MoS₂ monolayer with an amorphous Zr₀.₈Sr₀.₂O₁.₈ overlayer | r2SCAN with hybrid band edges (remark: a learned potential made the glass; this method failed its lab check) | electron barrier: 2.738 eV | hole barrier: 1.001 eV
trigonal Co₂AlSi₂(011̄1) on tetragonal CuGaSe₂(110) | r2SCAN+rVV10 with HSE06 band edges (remark: this method failed a lab check: a barrier's change between two metals on one substrate) | electron barrier: 0.53 eV | hole barrier: 0.84 eV
Cu(111)/La₂O₃(0001) interface | r2SCAN+rVV10 with HSE06 band edges | electron barrier: 2.48 eV
C2/c Cu6Sn5(100) on Pm-3m ScF3(110) | r2SCAN+rVV10 with HSE06 band edges (remark: this method failed a lab check: a barrier's change between two metals on one substrate) | electron barrier: 1.97 eV | hole barrier: 6.82 eV